DFT results

OsF2I2 (Cmmm) was studied in hybrid DFT (HSE06), where its net magnetic moment μ equals 0.00 μ_B/atom.
tetragonal SnNiRhSc (I-4m2, #119) (constrained to the ScRhPtSn lattice) was studied in DFT-PBEsol, where its net magnetic moment μ equals 0.00 μ_B/atom.
cubic AlCrF6 (Fm-3m, #225) (constrained to the MoAlF6 lattice) was studied in DFT (LDA), where its net magnetic moment μ equals 0.38 μ_B/atom.
Within GAM, tetragonal Sn2AlNi9 (I4/mmm, #139) (I4/mmm site ordering, fraction of unlike pairs = 56%) is found to have a net magnetic moment μ of 0.06 μ_B/atom.
tetragonal V2KS2O (P4/mmm, #123) was studied in hybrid DFT (HSE06), where its net magnetic moment μ equals 0.00 μ_B/atom.
trigonal V3Te4Se2 (P3m1, #156) was studied in MS0, where its net magnetic moment μ equals 0.34 μ_B/atom.
trigonal MoLi2F6 (P312, #149) (under biaxial strain of -1.5% in the (0001) plane) was studied in hybrid DFT (HSE06), where its net magnetic moment μ equals 0.22 μ_B/atom.
cubic SnCo7 (Fm-3m, #225) was studied in SCAN, where its net magnetic moment μ equals 1.36 μ_B/atom.
monoclinic CrNbTi2C3 (Cm, #8) (constrained to the Ti2TaNbC3 lattice) was studied in TM, where its net magnetic moment μ equals 0.17 μ_B/atom.
CaLaIrCo (Amm2) was studied in HSE12s, where its net magnetic moment μ equals 0.45 μ_B/atom.
Within vdW-DF-cx+U, monoclinic MnCa2SbO6 (C2/m, #12) (remark: not the ground state) is found to have a net magnetic moment μ of 0.40 μ_B/atom.
monoclinic TiCsSe2 (C2/c, #15) (under biaxial strain of -3% in the (100) plane) was studied in PBEsol+SOC, where its net magnetic moment μ equals 0.25 μ_B/atom.